DFT results

Crystal	Symmetry	Case	Method	Remark	Result
rock-salt TaC	Fm-3m	Ag on Ta's site	RPBE	not checked against measurements	isotropic principal value of the elastic dipole (positive if it expands the crystal) 7.5 eV
gallium nitride	P6$_3$mc	Ga PKA, wurtzite structure, bonded to 4 N, 192-atom cell at 0 K, kicked about 3° off the line of one of its bonds, towards that neighbour, 3° from pointing at a bonded neighbour, 108° from the c axis, on a line that passes 0.1 Å from the N atom 1.9 Å ahead, one trajectory after a recoil of 27.1 eV	PBEsol on r2SCAN geometries	not checked against measurements	potential energy over the perfect crystal's (at the trajectory's highest frame) 21.05 eV